Q: What does HSE06-D3(BJ)//r2SCAN+rVV10 give for the reaction O-HfCl3* + O → O-HfOCl2* + Cl (ligand's substitution by a radical; following O-H* + HfCl4 → O-HfCl3* + HCl; the grafted Hf is bonded to two O and one OH of the surface) on hydroxylated monoclinic HfO2(-111), with 2.3 terminal OH and 2.3 bridging OH per nm² (1.31 nm² cell)?
A: The computed pre-reaction bandgap of the thin slab with surface states included is 5.54 eV, the top of the slab's occupied states referenced to vacuum before the step is -8.43 eV, the energy of the slab's lowest unoccupied state relative to the vacuum level before reaction is -2.89 eV, the computed thin-slab Eg including surface states after reaction and desorption of any gaseous byproduct is 2.50 eV, the E_HOMO (slab, vs. vacuum, after reaction, any gas product removed) is -8.40 eV and the vacuum-aligned lowest empty level of the slab after reaction and purge of any gaseous product is -5.90 eV.

Task: estimate the HSE06-D3(BJ)//r2SCAN+rVV10 result for the etch step *Ta + *OH + HBr(g) → *Ta-Br + H2O(g) (HBr turning OH into H2O) on a-Ta₂O₅ with 4.7 surface OH sites per nm² (initial-state d(Ta–O) = 1.86, 1.90, 1.93, 1.97, 2.16, 2.17 Å, 1.27 nm² surface cell) (remark: one patch of a glass that a learned potential made; the surface is metastable, as it has a lower form).
Answer: computed pre-reaction bandgap of the thin slab with surface states 4.80 eV, highest occupied orbital energy of the initial slab on the absolute vacuum scale -7.42 eV, slab LUMO energy vs. vacuum before the reaction step -2.62 eV, computed band gap Eg of the thin slab after reaction (surface states included, any gas-phase product removed) 4.61 eV, vacuum-aligned highest occupied level of the product slab, free of gaseous products -7.84 eV and lowest unoccupied eigenvalue of the reacted slab, referenced to the vacuum level, with no gas-phase products present -3.23 eV

Q: What does HSE06-D3(BJ)//r2SCAN+rVV10 give for the etch step F2(g) → 2 F (together on 1 S) (F2 breaking its F-F bond) on monolayer WS2 (1.39 nm² cell) (remark: its k-points omit Γ, so the gap may be too wide)?
A: The computed pre-reaction bandgap of the thin slab with surface states is 2.49 eV, the highest occupied orbital energy of the initial slab on the absolute vacuum scale is -6.18 eV, the slab LUMO energy vs. vacuum before the reaction step is -3.69 eV and the computed E_gap (thin slab, incl. surface states, products adsorbed) is 2.16 eV.

Task: estimate the HSE06-D3(BJ)//r2SCAN+rVV10 result for the etch step CF4(g) → CF2 (on 1 N) + 2 F (each on 1 Al), with the surface's Al-N formed, and Al-N parted (CF4 breaking its C-F bond) on clean AlN(101̄0) surface (lateral cell size: 0.93 nm²) (remark: crowded by its periodic images).
Answer: computed pre-reaction bandgap of the thin slab with surface states 3.89 eV, highest occupied orbital energy of the initial slab on the absolute vacuum scale -6.34 eV, slab LUMO energy vs. vacuum before the reaction step -2.45 eV, computed thin-slab band gap including surface states at the transition state 0.64 eV and computed E_gap (thin slab, incl. surface states, products adsorbed) 3.99 eV

Q: What does HSE06-D3(BJ)//r2SCAN+rVV10 give for the reaction N-SiH(NMe2)2* + NH2 → N-SiH(NMe2)(NMeCH2)* + NH3 (hydrogen abstraction by a radical; following N-H* + SiH(NMe2)3 → N-SiH(NMe2)2* + HNMe2; the grafted Si is bonded to one NH of the surface) on β-Si₃N₄(0001) slab with 6.0 NH₂ and 6.0 NH surface sites per nm² (computational cell spanning 1.50 nm^2)?
A: The computed pre-reaction bandgap of the thin slab with surface states included is 4.16 eV, the top of the slab's occupied states referenced to vacuum before the step is -5.01 eV, the energy of the slab's lowest unoccupied state relative to the vacuum level before reaction is -0.84 eV, the computed band gap of the thin slab at the transition state (surface states included) is 2.41 eV, the computed thin-slab Eg including surface states after reaction and desorption of any gaseous byproduct is 2.72 eV and the E_HOMO (slab, vs. vacuum, after reaction, any gas product removed) is -3.66 eV.

Q: What does r2SCAN+rVV10 give for the reaction O-H* + O-Al(iBu)2* → (O)2Al(iBu)* + isobutane (later ligand exchange; following O-H* + Al(iBu)3 → O-Al(iBu)2* + isobutane; the grafted Al is bonded to one O and one OH of the surface) on hydroxylated α-Al₂O₃(0001) surface bearing 15.3 bridging OH per nm² (computational cell spanning 1.37 nm^2)?
A: The computed pre-reaction bandgap of the thin slab with surface states included is 3.97 eV, the computed band gap of the thin slab at the transition state (surface states included) is 4.42 eV and the computed thin-slab Eg including surface states after reaction and desorption of any gaseous byproduct is 4.01 eV.

Task: estimate the r2SCAN+rVV10 result for the etch step *ZnF + HF(g) → *ZnF-F + H (on 1 O), where F is shared with Zn and Zn (HF splitting its H-F bond) on fluorinated wurtzite ZnO(10-10), with 11.9 F per nm² (at a site with one Zn that starts bonded to O at 1.88, O at 1.93, O at 1.99 and F at 2.05 Å, 1.34 nm² cell) (remark: the saddle covers only a later part of the step; the surface is metastable, as it has a lower form).
Answer: computed thin-slab band gap including surface states at the transition state 1.70 eV

Q: What does r2SCAN+rVV10 give for the etch step (*Si)2CH2 + H(g) → (*Si)CH3 + *Si• (H• breaking the C-Si back bond, from the C side; once the site has reacted with 1 H2) on H/4H-SiC(0001̄) at a coverage of one H on every surface C site (lateral cell size: 0.98 nm²) (remark: on the hexagonally stacked one of this polytype's two terraces)?
A: The computed pre-reaction bandgap of the thin slab with surface states is 2.90 eV, the computed thin-slab band gap including surface states at the transition state is 1.74 eV and the computed E_gap (thin slab, incl. surface states, products adsorbed) is 1.19 eV.

Q: What does r2SCAN+rVV10 give for the etch step (*Si)Ge(OH)3 + H2O(g) → *SiH + Ge(OH)4(g) (H2O breaking the last Ge-Si back bond; once the site has reacted with 2 H2O) on (100) surface of Si₀.₅Ge₀.₅ in the 2×1 reconstruction with one H at each end of every dimer (reaction site: Ge, initial bonds to O: 1.78, 1.79 and 1.80 Å, to Si: 2.39 Å, bond broken: 2.39 Å, cell area: 1.22 nm²) (remark: its k-points omit Γ, so the gap may be too wide; may include the relief of strain in an etched pit; one random arrangement of the alloy)?
A: The computed band gap Eg of the thin slab after reaction (surface states included, any gas-phase product removed) is 1.83 eV.

Task: estimate the r2SCAN+rVV10 result for the reaction SiHCl3(g) → SiCl3* + H* (dissociative adsorption) at facing atoms of two dimer rows (bare Si and bare Si) on bare Si(001) slab with 2×1 surface periodicity (computational cell spanning 2.36 nm^2) (remark: a bare dimer is flat rather than buckled in some state; its k-points omit Γ, so the gap may be too wide).
Answer: computed pre-reaction bandgap of the thin slab with surface states included 0.58 eV, computed band gap of the thin slab at the transition state (surface states included) 0.40 eV and computed energy gap of the thin slab including surface states with the products bound to the surface 0.57 eV

Q: What does HSE06-D3(BJ)//r2SCAN+rVV10 give for the etch step (*O)2GeF2 + HF(g) + H2O(g) → (*O)GeF3 + *OH + H2O(g) (HF breaking the Ge-O back bond, with H2O as the proton's relay; once the site has reacted with 1 HF; Ge in place of the reacting Si atom) on α-cristobalite SiO2(101) with 4.9 single silanols per nm² (1.63 nm² cell)?
A: The computed pre-reaction bandgap of the thin slab with surface states is 7.48 eV, the highest occupied orbital energy of the initial slab on the absolute vacuum scale is -9.28 eV, the slab LUMO energy vs. vacuum before the reaction step is -1.80 eV, the computed band gap Eg of the thin slab after reaction (surface states included, any gas-phase product removed) is 6.81 eV, the vacuum-aligned highest occupied level of the product slab, free of gaseous products is -9.06 eV and the lowest unoccupied eigenvalue of the reacted slab, referenced to the vacuum level, with no gas-phase products present is -2.26 eV.

Task: estimate the HSE06-D3(BJ)//r2SCAN+rVV10 result for the etch step (*Ge)2(*GeH)Ge(OH) + HF(g) + HF(g) → (*Ge)2(*GeH)GeF + HF(g) + H2O(g) (HF replacing OH, with a second HF as the proton's relay) on (2×1)-reconstructed Ge(100) surface with one OH/H pair on every dimer and all OH on the same side of the row (Ge site (starting bonds O 1.80, Ge 2.44, Ge 2.45, Ge 2.52 Å) whose 1.80 Å bond is broken, cell area 1.28 nm²) (remark: its k-points omit Γ, so the gap may be too wide).
Answer: computed pre-reaction bandgap of the thin slab with surface states 1.77 eV, highest occupied orbital energy of the initial slab on the absolute vacuum scale -5.31 eV, slab LUMO energy vs. vacuum before the reaction step -3.54 eV, computed thin-slab band gap including surface states at the transition state 1.71 eV, computed band gap Eg of the thin slab after reaction (surface states included, any gas-phase product removed) 1.76 eV and vacuum-aligned highest occupied level of the product slab, free of gaseous products -5.56 eV

Task: estimate the HSE06-D3(BJ)//r2SCAN+rVV10 result for the etch step *GaF + HF(g) → *GaF-F + H (on 1 As) (HF splitting its H-F bond; once the site has reacted with 1 HF) on clean GaAs(110) surface (lateral cell size: 1.35 nm²) (remark: its k-points omit Γ, so the gap may be too wide; the saddle covers only a later part of the step).
Answer: computed thin-slab band gap including surface states at the transition state 2.08 eV